Within ωB97M-V/C-PCM//B3LYP-D4, F⁻ attack on a SiF3-OSiF3 cluster representing SiO2 with Si–O bond rupture in aqueous medium (3 further explicit waters, etchant at 1 mol/L, associative path) (remark: this method missed its lab check) is found to have a Gibbs energy of the first intermediate relative to the separated reactants (adduct, 25 °C) of -55.6 kJ/mol, a Gibbs energy of the second transition state relative to the separated reactants (Si-O forms, 25 °C) of -43.9 kJ/mol, a Gibbs energy of the second intermediate relative to the separated reactants (adduct, 25 °C) of -67.8 kJ/mol, a Gibbs energy of the third transition state relative to the separated reactants (Si-O breaks and 3 H transfers, 25 °C) of -26.4 kJ/mol and a Gibbs energy of the product complex relative to the separated reactants (25 °C) of -55.4 kJ/mol.

Ge(SiH3)F2-H + OH⁻ (aqueous Ge-H cleavage, SiGe cluster model) (3 further explicit waters, etchant at 1 mol/L, associative path) was studied in PBE0-D3(BJ)/SMD//B3LYP-D4 (remark: this method missed its lab check), where its Gibbs energy of the first intermediate relative to the separated reactants (adduct, 25 °C) equals -43.6 kJ/mol, its Gibbs energy of the second intermediate relative to the separated reactants (with the bond broken and a new group on the center, 25 °C) equals 79.4 kJ/mol, its Gibbs energy of the third transition state relative to the separated reactants (H transfer, 25 °C) equals 75.4 kJ/mol and its Gibbs energy of the product complex relative to the separated reactants (25 °C) equals -60.6 kJ/mol.

Within LC-ωPBE-D3(BJ)/SMD//B3LYP-D4, the In(OH)2(H2O)-NH2 + Br2 reaction in water (In–N bond oxidation, cluster model of InN) (3 further explicit waters, etchant at 1 mol/L, multistep oxidation) (remark: this method missed its lab check; includes the metal's uptake of water; the metal may hold too few waters) is found to have a Gibbs energy of the first intermediate relative to the separated reactants (with the bond whole and no new group other than water on the metal, 25 °C) of 10.1 kJ/mol, a Gibbs energy of the second intermediate relative to the separated reactants (with the bond whole and no new group other than water on the metal after the oxidant has split, 25 °C) of -22.0 kJ/mol, a Gibbs energy of the third transition state relative to the separated reactants (In-Br forms, 25 °C) of 2.2 kJ/mol, a Gibbs energy of the third intermediate relative to the separated reactants (with the bond whole and a new group other than water on the metal after the oxidant has split, 25 °C) of -40.2 kJ/mol, a Gibbs energy of the fourth transition state relative to the separated reactants (In-N breaks, 25 °C) of -8.5 kJ/mol and a Gibbs energy of the product complex relative to the separated reactants (25 °C) of -63.5 kJ/mol.